DFT results

Crystal	Case	Theory	Remark	⁶⁷Zn quadrupolar coupling constant C_Q [MHz]	Asymmetry ηQ of the quadrupole coupling tensor
amorphous InGaZnO4 (cooled at 270 K/ps)	Zn atom (bonded to 5 O; 3.39 Å from the defect) at an O vacancy holding one H (charge +1; as H on metal; the missing O was bonded to 2 In, 1 Ga and 1 Zn; nearest metals Ga at 1.8 Å, Zn at 2.2 Å, In at 2.6 Å, In at 2.8 Å and Ga at 3.3 Å)	r2SCAN meta-GGA	such values missed their lab check; a learned potential made the glass	12.9	0.88